DFT results

CCSD(T)//ωB97X-D3(BJ) gives the gas-phase dissociative electron attachment e⁻ + ZrFCl3 → ZrFCl2⁻ + Cl (remark: not checked against measurements; a ground state's spin is unsure) a thermodynamic threshold (T = 0 K) of 3.57 eV.

optB88-vdW//r2SCAN+rVV10 predicts that tetrakis(dimethylamido)hafnium adsorbed on a full inhibitor layer of butyl(dimethylamino)dimethylsilane (bound by SiMe2(nBu)(NMe2) → SiC8H20N* + ½ H2; 1.3 per nm²) on bare Cu(111) surface (simulation cell cross-section 1.48 nm²) (remark: not checked against measurements) has a non-dissociative adsorption energy (negative if bound) of -1.09 eV.

r2SCAN ΔSCF on r2SCAN+rVV10 geometries predicts that a C atom (in C10H10Co2O4; bonded to O and Co, and to Ir of the surface) of reacted dicobalt hexacarbonyl tert-butylacetylene (split into C10H10Co2O4 (on Ir), CO (on Ir and O) and CO2 (with O from the slab, with no bond to the surface)) on 0.25 ML O(fcc)/Ir(111)-(2×2) (adsorbed at an areal density of 0.98/nm²) (remark: its lab check passed, but had no case like this; other products may be lower) has an E_B(C 1s) (E_F = 0, calibrated to one experimental line) of 285.60 eV.

HISS predicts that germanium dangling bond with two Ge neighbors and one O neighbor, near the interface between Ge(001) and GeO2 (0.9 Å into the Ge from interface 1, total charge 0, reaction: Ge-H + H2O → Ge-OH + H2) (remark: one path at one site in one model; an end point may not be fully relaxed; more than one step, with one saddle converged; not checked against measurements) has a saddle-point energy measured from the neutral passivated site and a gas-phase H2O molecule at infinite separation of 1.62 eV.

scalar-relativistic ωB97M-V gives a free pair of neutral carbon and mercury atoms (lowest potential curve found, separated-atom asymptote set to zero) (remark: not checked against measurements) a V(r = 0.5 Å) of 772.4 eV, a V(r = 0.6 Å) of 434.7 eV, a V(r = 0.7 Å) of 249.2 eV, a V(r = 0.8 Å) of 146.5 eV, a V(r = 0.9 Å) of 88.49 eV and a V(r = 1 Å) of 54.55 eV.

PBE0-D3(BJ)/SMD//B3LYP-D4 gives the aqueous cleavage of the Si-N bond of Si(NHSiH3)(NH2)2-NHSiH3 (a cluster model of silicon nitride) by HF with H3O⁺ (3 further explicit waters, etchant at 1 mol/L, its parts already together, an alternative to the lowest path found, associative path) (remark: this method missed its lab check; ωB97M-V's Si-N barriers are far below those from measured etch rates) an overall free-energy barrier ΔG‡ (25 °C, largest climb from the reactants or any earlier minimum) of 50.7 kJ mol⁻¹.

scalar-relativistic r2SCAN gives an isolated pair of neutral Te and Pb atoms (lowest electronic state found, the interaction energy over the bare nuclei's repulsion) (remark: not checked against measurements) a screening function χ at an internuclear separation of 0.4 Å of 0.0593, a screening function χ at an internuclear separation of 0.45 Å of 0.0469, a screening function χ at an internuclear separation of 0.5 Å of 0.0380, a screening function χ at an internuclear separation of 0.6 Å of 0.0257, a screening function χ at an internuclear separation of 0.7 Å of 0.0175 and a screening function χ at an internuclear separation of 0.8 Å of 0.0122.

ωB97M-V without VV10//ωB97X-D3(BJ) gives gaseous In(vinyl) (name: vinylindium) a dipole moment μ of 0.43 D.